Mg8Ga3 [P-1] was studied in DFT-r2SCAN, where its plasma frequency equals 4.62 eV, its root mean square (RMS) electron velocity on the Fermi surface equals 7.57 ×10⁵ m/s, its ρ·λ equals 18.4 ×10⁻¹⁶ Ω m², its lowest plasma frequency ωp equals 4.49 eV, its ħω_p (max) equals 4.78 eV and its resistivity–mean free path product along the best axis equals 17.3 ×10⁻¹⁶ Ω m².
Within DFT-r2SCAN, TaRu2Au [P4/mmm] is found to have a plasma frequency of 5.27 eV, a root mean square (RMS) electron velocity on the Fermi surface of 5.67 ×10⁵ m/s, a ρ·λ of 10.7 ×10⁻¹⁶ Ω m², a lowest plasma frequency ωp of 4.56 eV, a ħω_p (max) of 5.59 eV and a resistivity–mean free path product along the best axis of 9.50 ×10⁻¹⁶ Ω m².
La2NiAgZn [P21/m] was studied in DFT-r2SCAN, where its plasma frequency equals 2.85 eV, its root mean square (RMS) electron velocity on the Fermi surface equals 2.91 ×10⁵ m/s, its ρ·λ equals 19.1 ×10⁻¹⁶ Ω m², its lowest plasma frequency ωp equals 2.19 eV, its ħω_p (max) equals 3.39 eV and its resistivity–mean free path product along the best axis equals 13.7 ×10⁻¹⁶ Ω m².
Within DFT-r2SCAN, MgAu6Al5 [Cmmm] is found to have a plasma frequency of 7.52 eV, a root mean square (RMS) electron velocity on the Fermi surface of 11.6 ×10⁵ m/s, a ρ·λ of 10.8 ×10⁻¹⁶ Ω m², a lowest plasma frequency ωp of 7.32 eV, a ħω_p (max) of 7.66 eV and a resistivity–mean free path product along the best axis of 10.4 ×10⁻¹⁶ Ω m².
Within DFT-r2SCAN, YPd2Ga2 [I4/mmm] is found to have a plasma frequency of 5.12 eV, a root mean square (RMS) electron velocity on the Fermi surface of 5.25 ×10⁵ m/s, a ρ·λ of 10.7 ×10⁻¹⁶ Ω m², a lowest plasma frequency ωp of 5.00 eV, a ħω_p (max) of 5.36 eV and a resistivity–mean free path product along the best axis of 10.0 ×10⁻¹⁶ Ω m².
BaAu2GaSn [P4/nmm] was studied in DFT-r2SCAN, where its plasma frequency equals 4.49 eV, its root mean square (RMS) electron velocity on the Fermi surface equals 6.04 ×10⁵ m/s, its ρ·λ equals 17.7 ×10⁻¹⁶ Ω m², its lowest plasma frequency ωp equals 2.36 eV, its ħω_p (max) equals 5.24 eV and its resistivity–mean free path product along the best axis equals 13.1 ×10⁻¹⁶ Ω m².
Within DFT-r2SCAN, Ta3Fe8In [P3m1] is found to have a plasma frequency of 2.07 eV, a root mean square (RMS) electron velocity on the Fermi surface of 1.89 ×10⁵ m/s, a ρ·λ of 23.4 ×10⁻¹⁶ Ω m², a lowest plasma frequency ωp of 2.01 eV, a ħω_p (max) of 2.10 eV and a resistivity–mean free path product along the best axis of 23.3 ×10⁻¹⁶ Ω m².
AgAl3 [P2/c] was studied in DFT-r2SCAN, where its plasma frequency equals 8.56 eV, its root mean square (RMS) electron velocity on the Fermi surface equals 12.0 ×10⁵ m/s, its ρ·λ equals 8.40 ×10⁻¹⁶ Ω m², its lowest plasma frequency ωp equals 8.37 eV, its ħω_p (max) equals 8.91 eV and its resistivity–mean free path product along the best axis equals 7.86 ×10⁻¹⁶ Ω m².
Ca5LaZn6 [Cmmm] was studied in DFT-r2SCAN, where its plasma frequency equals 3.81 eV, its root mean square (RMS) electron velocity on the Fermi surface equals 4.71 ×10⁵ m/s, its ρ·λ equals 17.0 ×10⁻¹⁶ Ω m², its lowest plasma frequency ωp equals 3.64 eV, its ħω_p (max) equals 4.01 eV and its resistivity–mean free path product along the best axis equals 15.1 ×10⁻¹⁶ Ω m².
Ba2Au3InSn4 [P-4m2] was studied in DFT-r2SCAN, where its plasma frequency equals 3.94 eV, its root mean square (RMS) electron velocity on the Fermi surface equals 6.70 ×10⁵ m/s, its ρ·λ equals 23.0 ×10⁻¹⁶ Ω m², its lowest plasma frequency ωp equals 2.52 eV, its ħω_p (max) equals 4.49 eV and its resistivity–mean free path product along the best axis equals 18.2 ×10⁻¹⁶ Ω m².
Within DFT-r2SCAN, Zr4In5Al2 [P2/m] is found to have a plasma frequency of 2.68 eV, a root mean square (RMS) electron velocity on the Fermi surface of 3.38 ×10⁵ m/s, a ρ·λ of 25.9 ×10⁻¹⁶ Ω m², a lowest plasma frequency ωp of 1.77 eV, a ħω_p (max) of 3.37 eV and a resistivity–mean free path product along the best axis of 18.4 ×10⁻¹⁶ Ω m².
Ca2Ag2Ga [Immm] was studied in DFT-r2SCAN, where its plasma frequency equals 4.42 eV, its root mean square (RMS) electron velocity on the Fermi surface equals 6.65 ×10⁵ m/s, its ρ·λ equals 18.4 ×10⁻¹⁶ Ω m², its lowest plasma frequency ωp equals 2.78 eV, its ħω_p (max) equals 5.85 eV and its resistivity–mean free path product along the best axis equals 11.7 ×10⁻¹⁶ Ω m².
La2NiGe3 [Pmm2] was studied in DFT-r2SCAN, where its plasma frequency equals 2.24 eV, its root mean square (RMS) electron velocity on the Fermi surface equals 3.59 ×10⁵ m/s, its ρ·λ equals 39.0 ×10⁻¹⁶ Ω m², its lowest plasma frequency ωp equals 2.17 eV, its ħω_p (max) equals 2.36 eV and its resistivity–mean free path product along the best axis equals 37.6 ×10⁻¹⁶ Ω m².
Zr4Nb2C3P3 [C2/c] was studied in DFT-r2SCAN, where its plasma frequency equals 3.10 eV, its root mean square (RMS) electron velocity on the Fermi surface equals 4.47 ×10⁵ m/s, its ρ·λ equals 23.4 ×10⁻¹⁶ Ω m², its lowest plasma frequency ωp equals 2.18 eV, its ħω_p (max) equals 3.50 eV and its resistivity–mean free path product along the best axis equals 18.5 ×10⁻¹⁶ Ω m².
Within DFT-r2SCAN, CaMgRhGe2 [I-4m2] is found to have a plasma frequency of 3.84 eV, a root mean square (RMS) electron velocity on the Fermi surface of 4.22 ×10⁵ m/s, a ρ·λ of 15.2 ×10⁻¹⁶ Ω m², a lowest plasma frequency ωp of 3.43 eV, a ħω_p (max) of 4.02 eV and a resistivity–mean free path product along the best axis of 14.1 ×10⁻¹⁶ Ω m².
PtSnSi [R-3m] was studied in DFT-r2SCAN, where its plasma frequency equals 7.04 eV, its root mean square (RMS) electron velocity on the Fermi surface equals 10.3 ×10⁵ m/s, its ρ·λ equals 10.6 ×10⁻¹⁶ Ω m², its lowest plasma frequency ωp equals 5.33 eV, its ħω_p (max) equals 7.75 eV and its resistivity–mean free path product along the best axis equals 8.80 ×10⁻¹⁶ Ω m².
Sr2RuAuN [P4/mmm] was studied in DFT-r2SCAN, where its plasma frequency equals 4.53 eV, its root mean square (RMS) electron velocity on the Fermi surface equals 7.29 ×10⁵ m/s, its ρ·λ equals 17.9 ×10⁻¹⁶ Ω m², its lowest plasma frequency ωp equals 2.46 eV, its ħω_p (max) equals 7.04 eV and its resistivity–mean free path product along the best axis equals 7.57 ×10⁻¹⁶ Ω m².
Within DFT-r2SCAN, Nb3CSb [Cmcm] is found to have a plasma frequency of 3.58 eV, a root mean square (RMS) electron velocity on the Fermi surface of 4.06 ×10⁵ m/s, a ρ·λ of 16.4 ×10⁻¹⁶ Ω m², a lowest plasma frequency ωp of 3.03 eV, a ħω_p (max) of 3.99 eV and a resistivity–mean free path product along the best axis of 13.5 ×10⁻¹⁶ Ω m².
Within DFT-r2SCAN, MgZn2-type EuMg2 is found to have a plasma frequency of 2.34 eV, a root mean square (RMS) electron velocity on the Fermi surface of 3.09 ×10⁵ m/s, a ρ·λ of 29.9 ×10⁻¹⁶ Ω m², a lowest plasma frequency ωp of 2.07 eV, a ħω_p (max) of 2.47 eV and a resistivity–mean free path product along the best axis of 26.9 ×10⁻¹⁶ Ω m².
Within DFT-r2SCAN, LaRhPdIn [P-6m2] is found to have a plasma frequency of 3.88 eV, a root mean square (RMS) electron velocity on the Fermi surface of 4.94 ×10⁵ m/s, a ρ·λ of 16.7 ×10⁻¹⁶ Ω m², a lowest plasma frequency ωp of 2.93 eV, a ħω_p (max) of 4.27 eV and a resistivity–mean free path product along the best axis of 14.2 ×10⁻¹⁶ Ω m².
Ni4Rh3Ir [C2/m] was studied in DFT-r2SCAN, where its plasma frequency equals 6.23 eV, its root mean square (RMS) electron velocity on the Fermi surface equals 4.10 ×10⁵ m/s, its ρ·λ equals 6.04 ×10⁻¹⁶ Ω m², its lowest plasma frequency ωp equals 5.83 eV, its ħω_p (max) equals 6.52 eV and its resistivity–mean free path product along the best axis equals 5.62 ×10⁻¹⁶ Ω m².
BaTaS3 [Pnma] was studied in DFT-r2SCAN, where its plasma frequency equals 4.19 eV, its root mean square (RMS) electron velocity on the Fermi surface equals 7.67 ×10⁵ m/s, its ρ·λ equals 21.5 ×10⁻¹⁶ Ω m², its lowest plasma frequency ωp equals 4.18 eV, its ħω_p (max) equals 4.21 eV and its resistivity–mean free path product along the best axis equals 21.3 ×10⁻¹⁶ Ω m².
Ca2LaGaN [P4/mmm] was studied in DFT-r2SCAN, where its plasma frequency equals 2.09 eV, its root mean square (RMS) electron velocity on the Fermi surface equals 2.43 ×10⁵ m/s, its ρ·λ equals 30.8 ×10⁻¹⁶ Ω m², its lowest plasma frequency ωp equals 1.99 eV, its ħω_p (max) equals 2.26 eV and its resistivity–mean free path product along the best axis equals 23.0 ×10⁻¹⁶ Ω m².
ScTiAs2 [R-3m] was studied in DFT-r2SCAN, where its plasma frequency equals 3.76 eV, its root mean square (RMS) electron velocity on the Fermi surface equals 4.58 ×10⁵ m/s, its ρ·λ equals 18.0 ×10⁻¹⁶ Ω m², its lowest plasma frequency ωp equals 3.57 eV, its ħω_p (max) equals 3.84 eV and its resistivity–mean free path product along the best axis equals 16.9 ×10⁻¹⁶ Ω m².
Within DFT-r2SCAN, Ni5PdP2 [Immm] is found to have a plasma frequency of 3.11 eV, a root mean square (RMS) electron velocity on the Fermi surface of 2.70 ×10⁵ m/s, a ρ·λ of 16.2 ×10⁻¹⁶ Ω m², a lowest plasma frequency ωp of 2.71 eV, a ħω_p (max) of 3.54 eV and a resistivity–mean free path product along the best axis of 14.7 ×10⁻¹⁶ Ω m².
Within r2SCAN+rVV10, Ba6In2NF [Fm-3m] is found to have a plasma frequency of 2.27 eV, a root mean square (RMS) electron velocity on the Fermi surface of 3.40 ×10⁵ m/s, a ρ·λ of 34.5 ×10⁻¹⁶ Ω m² and a transport spin polarization Pt of -62 %.
Within DFT-r2SCAN, MnCuAu6 [C2/m] is found to have a plasma frequency of 5.71 eV, a root mean square (RMS) electron velocity on the Fermi surface of 8.20 ×10⁵ m/s, a ρ·λ of 13.1 ×10⁻¹⁶ Ω m², a lowest plasma frequency ωp of 4.96 eV, a ħω_p (max) of 6.47 eV and a resistivity–mean free path product along the best axis of 10.6 ×10⁻¹⁶ Ω m².
Within DFT-r2SCAN, ZrZn [Pnma] is found to have a plasma frequency of 2.60 eV, a root mean square (RMS) electron velocity on the Fermi surface of 2.99 ×10⁵ m/s, a ρ·λ of 23.5 ×10⁻¹⁶ Ω m², a lowest plasma frequency ωp of 2.41 eV, a ħω_p (max) of 2.86 eV and a resistivity–mean free path product along the best axis of 19.2 ×10⁻¹⁶ Ω m².
SrCa2Pt7B2 [R-3m] was studied in DFT-r2SCAN, where its plasma frequency equals 2.98 eV, its root mean square (RMS) electron velocity on the Fermi surface equals 5.38 ×10⁵ m/s, its ρ·λ equals 32.2 ×10⁻¹⁶ Ω m², its lowest plasma frequency ωp equals 2.52 eV, its ħω_p (max) equals 3.72 eV and its resistivity–mean free path product along the best axis equals 23.1 ×10⁻¹⁶ Ω m².
MgCoSn [P4/nmm] was studied in DFT-r2SCAN, where its plasma frequency equals 2.83 eV, its root mean square (RMS) electron velocity on the Fermi surface equals 3.83 ×10⁵ m/s, its ρ·λ equals 24.9 ×10⁻¹⁶ Ω m², its lowest plasma frequency ωp equals 2.15 eV, its ħω_p (max) equals 3.12 eV and its resistivity–mean free path product along the best axis equals 21.3 ×10⁻¹⁶ Ω m².
Within DFT-r2SCAN, V2Zn3 [I4/mmm] is found to have a plasma frequency of 3.64 eV, a root mean square (RMS) electron velocity on the Fermi surface of 4.42 ×10⁵ m/s, a ρ·λ of 18.9 ×10⁻¹⁶ Ω m², a lowest plasma frequency ωp of 2.69 eV, a ħω_p (max) of 4.04 eV and a resistivity–mean free path product along the best axis of 16.4 ×10⁻¹⁶ Ω m².
La3Y5Se8 [R-3m] was studied in r2SCAN+rVV10, where its plasma frequency equals 5.29 eV, its root mean square (RMS) electron velocity on the Fermi surface equals 7.08 ×10⁵ m/s, its ρ·λ equals 13.4 ×10⁻¹⁶ Ω m², its lowest plasma frequency ωp equals 5.21 eV, its ħω_p (max) equals 5.45 eV and its resistivity–mean free path product along the best axis equals 12.5 ×10⁻¹⁶ Ω m².